Computed values

With optB88-vdW, we obtain for antimony at the selenium position (site 3 of 3) in ordered Hf0.5Ti0.5S0.5Se1.5 in P3m1 (1 in 12) (remark: doubtful: it includes the strain energy of another functional's geometry) an energy of substitution of 1.98 eV.
With LDA, we obtain for gold at the palladium position in palladium zinc phosphide (PdZnP4) in Pc (1 in 4) (remark: doubtful: it includes the strain energy of another functional's geometry) an energy of substitution of 1.44 eV.
With PBEsol, we obtain for oxygen at the germanium position in zinc-blende Si0.5Ge0.5 (1 in 16) (remark: doubtful: it includes the strain energy of another functional's geometry) an energy of substitution of -1.30 eV.
With PBEsol, we obtain for Se substituting for P in PbSnPCl in R3m (1 in 7) an energy of substitution of -0.48 eV.
With PBE, we obtain for titanium at the hafnium position in HfPtSe3Te in P3m1 (1 in 4) (remark: doubtful: it includes the strain energy of another functional's geometry) an energy of substitution of 0.95 eV.
With vdW-DF-C09, we obtain for Bi substituting for S (next to 1 Mo and 2 Nb) in NbWMo2S8 in Pmm2 (1 in 16) (remark: doubtful: it includes the strain energy of another functional's geometry) an energy of substitution of 2.58 eV.
With SevenNet-l3i5 (machine-learned potential), we obtain for nitrogen at the oxygen position (6-fold site) in ordered SrHf0.5Zr0.5O3 in I4/m (1 in 24) an energy of substitution of 5.03 eV.
With PET-OMat-S (machine-learned potential), we obtain for bismuth at the tellurium position (site 1 of 3) in Sn4Ge2Se3Te3 in Pm (1 in 6) an energy of substitution of 0.98 eV.
With PET-OMat-S (machine-learned potential), we obtain for tellurium at the antimony position in ordered AlP0.25As0.5Sb0.25 in R3m (1 in 4) an energy of substitution of -0.37 eV.
Calculations on oxygen at the carbon position (next to 2 Hf and 4 Zr) in HfZr4C2N3 in Cm (1 in 6) with PBEsol (remark: doubtful: it includes the strain energy of another functional's geometry) yield an energy of substitution of -3.37 eV.
Calculations on mercury at the copper position in calcium copper phosphide (CaCuP) in P63/mmc (1 in 8) with vdW-DF2 (remark: doubtful: it includes the strain energy of another functional's geometry) yield an energy of substitution of 1.78 eV.
With PET-OMat-S (machine-learned potential), we obtain for sulfur at the carbon position (site 2 of 2) in Hf4C3N in R-3m (1 in 12) an energy of substitution of 0.05 eV.
With rev-vdW-DF2, we obtain for sulfur at the tellurium position in ordered W0.5Mo0.5SeTe in P-6m2 (1 in 8) an energy of substitution of -1.29 eV.
Calculations on zirconium at the yttrium position in tetragonal YOCl (1 in 8) with LDA yield an energy of substitution of 2.88 eV.
Calculations on selenium at the tellurium position (site 4 of 5) in cadmium manganese telluride (Cd2Mn3Te5) in Cm (1 in 15) with PBEsol (remark: not the ground state; doubtful) yield an energy of substitution of -0.47 eV.
Calculations on potassium at the barium position in ordered Ba0.5Sr0.5TiO3 in Cm (1 in 4) with PBEsol yield an energy of substitution of 4.30 eV.
With r2SCAN, we obtain for antimony at the tellurium position (4-fold site) in a sheet of lanthanum telluride (LaTe3) (1 in 24) (remark: doubtful: a label or description may not fit the structure that was computed) an energy of substitution of 0.14 eV.
With MACE-MPA-0 (machine-learned potential), we obtain for phosphorus at the selenium position in ordered PdTeSe0.5S0.5 in Pm (1 in 4) an energy of substitution of 0.60 eV.
With PET-OMat-S (machine-learned potential), we obtain for silicon at the titanium position in ordered Hf0.25Zr0.5Ti0.25O2 in Pm (1 in 4) an energy of substitution of 1.53 eV.
With PBEsol, we obtain for antimony at the molybdenum position in vanadium molybdenum nitride (VMoN2) in P-6m2 (1 in 8) an energy of substitution of 5.68 eV.
Calculations on sulfur at the oxygen position in strontium magnesium rhenium oxide (Sr2MgReO6) in Fm-3m (1 in 24) with LDA (remark: doubtful: it includes the strain energy of another functional's geometry) yield an energy of substitution of 4.58 eV.
Calculations on titanium at the vanadium position in vanadium molybdenum boride (VMoB4) in Pmmm (1 in 4) with PBE (remark: doubtful: it includes the strain energy of another functional's geometry) yield an energy of substitution of -1.16 eV.
With MACE-MPA-0+D3(BJ) (machine-learned potential), we obtain for Hf substituting for Zr in ZrSn2S4Se2 in P3m1 (1 in 4) an energy of substitution of -0.11 eV.
Calculations on tantalum at the tungsten position in ordered W0.5Mo0.5SSe in P-6m2 (1 in 4) with PBE+D3(BJ) yield an energy of substitution of -0.45 eV.
Calculations on Pt substituting for Cu in ScCu2 in I4/mmm (1 in 18) with revPBE (remark: doubtful: it includes the strain energy of another functional's geometry) yield an energy of substitution of -1.68 eV.
With PBE, we obtain for arsenic at the carbon position in ZnSiCS in R3m (1 in 7) an energy of substitution of -1.39 eV.
Calculations on oxygen at the nitrogen position (next to 3 Ge and 1 Sn) in SnGe2N4 in Imma (1 in 16) with r2SCAN (remark: doubtful: it includes the strain energy of another functional's geometry) yield an energy of substitution of -1.75 eV.
Calculations on boron at the carbon position (site 1 of 3) in tin carbide (SnC) in P3m1 (1 in 12) with r2SCAN yield an energy of substitution of -1.27 eV.
Calculations on antimony at the tellurium position (site 2 of 2) in SnSTe in P3m1 (1 in 8) with LDA yield an energy of substitution of 0.17 eV.
Calculations on tin at the aluminum position (site 3 of 3) in ordered Ga0.5Al1.5O3 in R3 (1 in 12) with PBE yield an energy of substitution of 6.81 eV.
With PBE, we obtain for O substituting for P (next to 6 Ti) in TiWCP in P-6m2 (1 in 8) an energy of substitution of -1.53 eV.
Calculations on tin at the aluminum position (4-fold site) in Al2CS in P3m1 (1 in 18) with PBEsol yield an energy of substitution of 3.28 eV.